First-principles data

formula, space group, system, method, remark, result, lab value
MgS4Zn3, P-43m, -, r2SCAN+rVV10, -, formation energy from the elements -1.1 eV/atom, -
ErIrO4, P21/c, -, r2SCAN meta-GGA, -, theoretical density 9.87 g/cm3; energy relative to competing phases 11 meV/atom, -
Ca3Cl8In2, C2/m, -, r2SCAN+rVV10, -, formation energy from the elements -2.2 eV/atom, -
B2Ir2La3N3, I4/mmm, (112) surface plane, r2SCAN meta-GGA, -, vacuum work function 2.8 eV, -
MgSc2S4, Fd-3m, (100) surface, r2SCAN+rVV10, may be polar, E_surf 1.0 J/m^2, -
O19Sr7W4, C2/m, -, r2SCAN+rVV10, -, formation energy from the elements -3.0 eV/atom, -
F36WY11, P1, -, r2SCAN meta-GGA, the magnetic order is undecided, magnetic moment per atom 0.1 μB per atom, -
lithium strontium orthosilicate, P3121, -, r2SCAN meta-GGA, -, atomic volume 11 A^3/atom, -
Zr36H, P3m1, no spin, r2SCAN meta-GGA, -, theoretical density 6.42 g/cm3; E_coh 5.60 eV/atom; density of states at the Fermi level 0.788 per eV per atom, -
ReMnIr6, P4/mmm, -, r2SCAN meta-GGA, -, K_0 328 GPa, -
zinc-blende CoO, F-43m, -, HSE06 hybrid DFT, -, calculated direct gap E_g^dir 2.51 eV, -
Cu3LiNi2, R-3m, -, r2SCAN+rVV10, -, formation energy from the elements 0.0 eV/atom, -
titanium trisulfide, P21/m, interstitial zinc atom (Zn_i), "r2SCAN+rVV10, against HSE06's band edges", -, donor ionization energy 0.79 eV; deepest defect level measured from the nearest band edge 0.30 eV, -
Al2S5Te, P1, -, r2SCAN+rVV10, -, modulus of rigidity 10 GPa; Young's modulus (Y) 27 GPa, -
Al3N4Sc, Cm, interstitial sulfur atom (S_i), "r2SCAN, against HSE06's band edges", -, donor ionization energy 3.50 eV; acceptor ionization energy 4.31 eV; deepest defect level measured from the nearest band edge 1.52 eV, -
zinc-blende AlP, F-43m, -, HSE06 hybrid DFT, -, calculated direct gap E_g^dir 4.17 eV, "smallest direct gap 3.63 eV (zincblende, 4 K, optical)"
BeCoTa4, I422, "(110) surface plane, no spin", r2SCAN meta-GGA, -, E_surf 2.9 J/m^2, -
N6ScTi4, Cmcm, isolated Ni solute atom, r2SCAN meta-GGA, -, solution energy of Ni on the Sc site 1.01 eV; ΔH_sol(Ni on Sc site) at saturation 1.01 eV; volume change per Ni atom substituting for Sc -0.2 Å3, -
TlAg11V12F72, C2/m, -, HSE06 hybrid DFT, -, calculated E_g 2.2 eV, -
AuHf6Mo11O48, P1, -, r2SCAN+rVV10, -, formation energy from the elements -2.4 eV/atom, -
Pt3Si2, Cmcm, (110) surface plane, r2SCAN meta-GGA, -, E_surf 1.2 J/m^2, -
Hg3Te2Se, Cc, -, HSE06 hybrid DFT, -, calculated E_g 0.0 eV, -
O2Rb2SSn, Cmcm, (110) surface plane, r2SCAN+rVV10, about 0.6 eV less on a face of like energy, electron affinity (semilocal DFT) 1.05 eV; semilocal ionization energy 3.81 eV, -
MgBeSn2As4, I-4, (101) surface, r2SCAN+rVV10, -, E_surf 0.8 J/m^2, -
GeMg2P4Sn, I-4, elements: Mg and Sn, r2SCAN meta-GGA, -, formation energy E_f of the most favorable Mg–Sn swap defect 0.96 eV, -
CGaTi3, Pm-3m, (100) surface plane, DFT (PBEsol), -, E_surf 2.1 J/m^2, -
CdMgSSe, Pca21, -, HSE06 hybrid DFT, -, calculated E_g 2.8 eV, -
double perovskite YNMO, -, -, r2SCAN meta-GGA, -, theoretical density 5.97 g/cm3; energy relative to competing phases -41 meV/atom; E_coh 6.18 eV/atom, -
Sn2P2Se6, P21/c, -, a search for surface states (r2SCAN+rVV10), -, calculated band gap narrowing due to unoccupied surface states 0.00 eV; calculated extension of filled surface states into the gap from the valence band edge 0.00 eV; calculated energy range of the band gap covered by surface states 0.00 eV, -
AgBiOTe, P4/nmm, -, r2SCAN+rVV10, no self-trapped carrier was found, hole self-trapping energy 0.00 eV, -
GaNi4Pt4, I4/mmm, -, r2SCAN meta-GGA, -, modulus of rigidity 91 GPa; Young's modulus (Y) 240 GPa, -
Hg3Ti5, Cmmm, -, r2SCAN meta-GGA, -, formation energy from the elements -0.1 eV/atom, -